DFT results

| Formula | Case | Method | Remark | Result |
|---|---|---|---|---|
| amorphous multicomponent oxide with In, Ga and Zn cations in a mole ratio of 3:1:1 | O atom (bonded to 3 In; to 4 In without the defect; 3.27 Å from the defect) at an O vacancy (charge 0; the missing O was bonded to 2 In, 1 Ga and 1 Zn; nearest metals Ga at 1.4 Å, In at 2.0 Å, In at 2.2 Å, Zn at 2.6 Å and Ga at 3.2 Å) | r²SCAN | not checked against measurements; a learned potential made the glass; it may ionize in a larger cell; with the core hole its sign may differ | O 1s BE shift (initial state only) vs. mean O BE of the defect-free film 0.14 eV; initial-state O 1s core-level binding energy shift relative to the same atom in the defect-free structure -0.26 eV |
| initially clean RuAl(110) after adsorption of 12.0 Cl atoms per nm² | removal of one surface atom as RuCl4(g), simulation cell with a 1.00 nm² cross-section parallel to the surface | rev-vdW-DF2//r2SCAN+rVV10 | not checked against measurements; a rebuilt layer, which a real surface needn't reach; an upper bound; r2SCAN+rVV10's magnetism here may be an artefact | E_removal (easiest site found, any ligands from the surface) 7.12 eV |